Computed values

the reaction SiH4* → SiH3* + H* on Mo(110) precovered with 3.6 Br per nm², 1.12 nm² cell
functional: harmonic transition-state theory on rev-vdW-DF2
remark: this method missed its lab check on clean surfaces' barriers; an adsorbed state may be short-lived
base-10 logarithm of the per-site reverse rate constant in s⁻¹ at 300 °C and unit coverages: 7.3

reaction H2* → 2 H* on Al-terminated θ-CuAl2(001) precovered with 15.7 Al per nm², surface cell area 1.46 nm²
functional: harmonic transition-state theory on optB88-vdW//rev-vdW-DF2
remark: the same calculation in rev-vdW-DF2 missed its lab check on clean surfaces' barriers; the surface itself rearranges
base-10 logarithm of the per-site reverse rate constant in s⁻¹ at 300 °C and unit coverages: 5.0
base-10 logarithm of the reactive sticking coefficient at 300 °C: -7.3

SiFI2* → SiI2* + F* on the Si-terminated tetragonal MoSi2(112) surface
functional: harmonic transition-state theory on RPBE//rev-vdW-DF2
remark: a pose with a barely broken bond is lower; only an estimate, as no saddle converged
base-10 logarithm of the per-site reverse rate constant in s⁻¹ at 300 °C and unit coverages: 4.8

Al(CH3)2Br* dissociation into Al(CH3)Br* and CH3* on W(110)
functional: harmonic transition-state theory on RPBE//rev-vdW-DF2
remark: a bond is so stretched that an adsorbate may be little more than its pieces; no saddle, as the path falls straight to the products; a reactant or product has no intact minimum
base-10 logarithm of the per-site reverse rate constant in s⁻¹ at 300 °C and unit coverages: 7.9

reaction Ti(N(CH3)2)3(Cp)* → Ti(N(CH3)2)2(Cp)* + N(CH3)2* on Al-terminated γ-TiAl(110)
functional: harmonic transition-state theory on RPBE//rev-vdW-DF2
remark: may include the slab's own magnetism
base-10 logarithm of the per-site reverse rate constant in s⁻¹ at 300 °C and unit coverages: -4.3
base-10 logarithm of the reactive sticking coefficient at 300 °C: -22.5

the reaction SiClOH* → OH* + SiCl* on Si-terminated tetragonal WSi2(112)
functional: harmonic transition-state theory on r2SCAN+rVV10//rev-vdW-DF2
remark: the same calculation in rev-vdW-DF2 missed its lab check on barriers; a lower minimum than the products' lies just after the saddle
base-10 logarithm of the per-site reverse rate constant in s⁻¹ at 300 °C and unit coverages: 6.6

the reaction SiHOH* → OH* + SiH* on Ru(0001)
functional: harmonic transition-state theory on optB88-vdW//rev-vdW-DF2
remark: the same calculation in rev-vdW-DF2 missed its lab check on barriers; the barrier may be far too high, as the path may not begin at the reactant's lowest pose
base-10 logarithm of the per-site reverse rate constant in s⁻¹ at 300 °C and unit coverages: 8.2

reaction N(CH3)2* + NH3* → HN(CH3)2* + NH2* on Mo/N-terminated β-Mo2N(001)
functional: harmonic transition-state theory on r2SCAN+rVV10//rev-vdW-DF2
remark: the same calculation in rev-vdW-DF2 missed its lab check on barriers
base-10 logarithm of the per-site reverse rate constant in s⁻¹ at 300 °C and unit coverages: 11.4

reaction Co(CO)* → Co* + CO* on Si-terminated CoSi2(111) precovered with 2.7 Co per nm², surface cell area 1.12 nm²
functional: harmonic transition-state theory on rev-vdW-DF2
remark: this method missed its lab check on clean surfaces' barriers; the program warned about an electronic state; only an estimate, as no saddle converged
base-10 logarithm of the per-site reverse rate constant in s⁻¹ at 300 °C and unit coverages: 2.9

the reaction SiCl3OC(CH3)(CHC(CH3)(O))* → acac* + SiCl3* on Si-terminated PtSi(011) (axes b < a < c), acac: acetylacetonate
functional: harmonic transition-state theory on optB88-vdW//rev-vdW-DF2
remark: the same calculation in rev-vdW-DF2 missed its lab check on barriers; only an estimate, as no saddle converged
base-10 logarithm of the per-site reverse rate constant in s⁻¹ at 300 °C and unit coverages: -0.5
base-10 logarithm of the reactive sticking coefficient at 300 °C: 0.0

the reaction I2* → 2 I* on Ru/Si-terminated CsCl-type RuSi(110)
functional: harmonic transition-state theory on optB88-vdW//rev-vdW-DF2
remark: the same calculation in rev-vdW-DF2 missed its lab check on barriers; no saddle, as the path falls straight to the products; a reactant or product has no intact minimum
base-10 logarithm of the per-site reverse rate constant in s⁻¹ at 300 °C and unit coverages: 2.6

Rh(PF3)4* dissociation into Rh(PF3)3* and PF3* on Rh(111)
functional: harmonic transition-state theory on optB88-vdW//rev-vdW-DF2
remark: the same calculation in rev-vdW-DF2 missed its lab check on barriers; a bond is so stretched that an adsorbate may be little more than its pieces
base-10 logarithm of the per-site reverse rate constant in s⁻¹ at 300 °C and unit coverages: -3.8

ligand dissociation (Al(CH3CH(CH2)CH3)3Cl* → Al(CH3CH(CH2)CH3)2Cl* + CH3CH(CH2)CH3*) on the Al/Rh termination of RhAl(110)
functional: harmonic transition-state theory on RPBE//rev-vdW-DF2
remark: an adsorbate has partly split
base-10 logarithm of the per-site reverse rate constant in s⁻¹ at 300 °C and unit coverages: 2.4

elementary step IrCl2* + * → IrCl* + Cl* on Ir(111)
functional: harmonic transition-state theory on rev-vdW-DF2
remark: this method missed its lab check on barriers
base-10 logarithm of the per-site reverse rate constant in s⁻¹ at 300 °C and unit coverages: 8.9

splitting of Co(CH2CHCH)(CO)3* into Co(CO)3* + CH2CHCH* on the mixed cobalt/silicon-terminated CoSi(100) surface
functional: harmonic transition-state theory on RPBE//rev-vdW-DF2
remark: no saddle, as the path falls straight to the products
base-10 logarithm of the per-site reverse rate constant in s⁻¹ at 300 °C and unit coverages: 2.4

reaction cyclo[CH(Si)CHCHCHCH]* → (Cp)* + Si* on Ni-terminated δ-Ni2Si(100) (axes b < a < c)
functional: harmonic transition-state theory on r2SCAN+rVV10//rev-vdW-DF2
remark: the same calculation in rev-vdW-DF2 missed its lab check on barriers; the surface itself rearranges
base-10 logarithm of the per-site reverse rate constant in s⁻¹ at 300 °C and unit coverages: 10.2